First-principles data

According to hybrid DFT (HSE06), MgCuTeF in P4/nmm has a lowest optical phonon at the zone centre (negative if imaginary) of 43.95 cm⁻¹.
According to mBEEF, Zr3MoCu2 in P4/mmm has a density of states within about 0.2 eV of the Fermi level of 1.049 states/eV per atom.
According to DFT (r2SCAN), Zr2Rh2AsP in P-4m2 has a lowest optical phonon at the zone centre (negative if imaginary) of 132.3 cm⁻¹, a mean electronic relative permittivity of 15.07 and a long-wavelength refractive index (mean over directions) of 3.882.
At the hybrid DFT (HSE06) level, Ru3Al2Si in Cmmm shows a bulk modulus of 249 GPa.